Calculations on Cd at the Mg position (Cd$_{\mathrm{Mg}}$) in MgTiZn$_{6}$ (No. 123) (on 1 of 4 sublattice sites) with HSE06 hybrid DFT (remark: doubtful: it relaxed to a cell whose proportions differ from the given one's by over 8%) yield a substitution energy E$_{sub}$ of 0.33 eV.
Calculations on As at the Te position (As$_{\mathrm{Te}}$) (site 3 of 3) in HfSnS$_{2}$Te$_{2}$ (No. 8) (on 1 of 12 sublattice sites) with DFT (PBEsol) yield a substitution energy E$_{sub}$ of 1.00 eV.
Calculations on Pb substituting for Si in alpha-quartz SiO2 (P3221) (1 in 9) with HSE06 hybrid DFT yield a substitution energy E$_{sub}$ of 7.96 eV.
With DFT (PBEsol), we obtain for Ga at the Pb position (Ga$_{\mathrm{Pb}}$) (site 2 of 3) in ordered PbSe$_{0.25}$Te$_{0.75}$ (No. 47) (on 1 of 16 sublattice sites) (remark: doubtful) a substitution energy E$_{sub}$ of 0.78 eV.
With PET-MAD-S 1.6 (machine-learned potential), we obtain for Sc at the Ti position (Sc$_{\mathrm{Ti}}$) in a sheet of ordered Hf$_{0.25}$Zr$_{0.25}$Ti$_{0.5}$S$_{2}$ (on 1 of 6 sublattice sites) a substitution energy E$_{sub}$ of -0.58 eV.
Calculations on Al at the In position (Al$_{\mathrm{In}}$) (site 2 of 2) in ordered In$_{0.75}$Ga$_{0.25}$As (No. 25) (on 1 of 12 sublattice sites) with PET-OMAD-S (machine-learned potential) yield a substitution energy E$_{sub}$ of -0.42 eV.
Calculations on Li at the Pd position (Li$_{\mathrm{Pd}}$) in Pd$_{2}$B (No. 58) (on 1 of 16 sublattice sites) with HSE06 hybrid DFT yield a substitution energy E$_{sub}$ of 0.72 eV.
With OFR2, we obtain for Ag at the Ni position (Ag$_{\mathrm{Ni}}$) in VNiP (No. 189) (on 1 of 9 sublattice sites) (remark: doubtful: it includes the strain energy of another functional's geometry) a substitution energy E$_{sub}$ of 3.00 eV.
Calculations on Pb at the Sc position (Pb$_{\mathrm{Sc}}$) in BaSc$_{2}$Te$_{4}$ (No. 63) (on 1 of 8 sublattice sites) with PET-OMAD-S+D3(BJ) (machine-learned potential) yield a substitution energy E$_{sub}$ of 2.94 eV.
Calculations on Ba at the Sr position (Ba$_{\mathrm{Sr}}$) in SrMgNiGa (No. 160) (on 1 of 8 sublattice sites) with HSE06 hybrid DFT yield a substitution energy E$_{sub}$ of 0.13 eV.
Calculations on Zn at the Mg position (Zn$_{\mathrm{Mg}}$) (next to 3 Se and 1 Te) in Mg$_{2}$Cd$_{4}$Se$_{5}$Te (No. 156) (on 1 of 8 sublattice sites) with r2SCAN meta-GGA yield a substitution energy E$_{sub}$ of 1.41 eV.
Calculations on Na substituting for K in K2HfH6 (P-62m) (1 in 12) with HSE06 hybrid DFT yield a substitution energy E$_{sub}$ of 0.23 eV.
Calculations on Au at the Al position (Au$_{\mathrm{Al}}$) in CsCl-type CoAl (on 1 of 16 sublattice sites) with r2SCAN meta-GGA yield a substitution energy E$_{sub}$ of 2.70 eV.
With HSE06 hybrid DFT, we obtain for Rh at the Ir position (Rh$_{\mathrm{Ir}}$) (next to 8 Ir and 4 Ni) in Ir$_{3}$Ni$_{4}$ (No. 139) (on 1 of 15 sublattice sites) a substitution energy E$_{sub}$ of -0.01 eV.
With r2SCAN meta-GGA, we obtain for S at the Se position (S$_{\mathrm{Se}}$) in ordered PbSe$_{0.5}$Te$_{0.5}$ (No. 25) (on 1 of 8 sublattice sites) a substitution energy E$_{sub}$ of 0.13 eV.
With vdW-DF-C09, we obtain for S at the Se position (S$_{\mathrm{Se}}$) (site 1 of 3) in MgZr$_{4}$Se$_{8}$ (No. 12) (on 1 of 16 sublattice sites) (remark: doubtful: it includes the strain energy of another functional's geometry) a substitution energy E$_{sub}$ of -0.65 eV.
With OFR2, we obtain for Re at the Nb position (Re$_{\mathrm{Nb}}$) in Nb$_{3}$Al$_{2}$C (No. 213) (on 1 of 12 sublattice sites) (remark: doubtful: it includes the strain energy of another functional's geometry) a substitution energy E$_{sub}$ of 1.05 eV.
Calculations on Sn at the S position (Sn$_{\mathrm{S}}$) in Ag$_{4}$TeO$_{4}$S (No. 198) (on 1 of 4 sublattice sites) with HSE06 hybrid DFT (remark: doubtful: it includes the strain energy of another functional's geometry) yield a substitution energy E$_{sub}$ of 5.53 eV.
With r²SCAN+SOC, we obtain for Li at the Au position (Li$_{\mathrm{Au}}$) (next to 5 Au, 4 Ca and 1 Sc) in CaScAu$_{4}$ (No. 123) (on 1 of 16 sublattice sites) a substitution energy E$_{sub}$ of 0.36 eV.
With HSE06 hybrid DFT, we obtain for Zn substituting for Ga in Nb4InGaB2 (P-6m2) (1 in 4) a substitution energy E$_{sub}$ of 0.94 eV.
Calculations on Sb substituting for Sn in TlSn2Br5 (Fmmm) (1 in 8) with r2SCAN meta-GGA (remark: doubtful) yield a substitution energy E$_{sub}$ of 1.69 eV.
With HSE06 hybrid DFT, we obtain for Au at the Ti position (Au$_{\mathrm{Ti}}$) (7-fold site) in Ti$_{3}$B$_{4}$ (No. 12) (on 1 of 15 sublattice sites) a substitution energy E$_{sub}$ of 3.22 eV.
With MACE-MPA-0 (machine-learned potential), we obtain for Ni substituting for V (site 3 of 3) in VWN2 (P3m1) (1 in 12) a substitution energy E$_{sub}$ of 2.30 eV.
With MS0, we obtain for Hf at the Nb position (Hf$_{\mathrm{Nb}}$) (next to 8 Mn and 6 Nb) in Nb$_{3}$Mn$_{2}$Ru (No. 123) (on 1 of 12 sublattice sites) (remark: doubtful: it includes the strain energy of another functional's geometry) a substitution energy E$_{sub}$ of -0.62 eV.